| Formula | Space group | Case | Functional | Calculated smallest direct gap [eV] |
|---|---|---|---|---|
| La$_2$MgO$_4$ | Cmce | (110) face, film thickness 5.0 Å | DFT-PBEsol | 3.010 |
| ZnSr$_2$PAs | P2$_1$/m | (100) face, film thickness 21.1 Å | DFT-HSE06 | 1.097 |
| Al$_2$Mg$_2$S$_3$Te$_2$ | P$\bar{3}$m1 | - | r2SCAN+D3(BJ) | 3.241 |
| AlInCu$_2$Te$_4$ | I$\bar{4}$2m | (100) face, film thickness 6.1 Å | optPBE-vdW | 1.095 |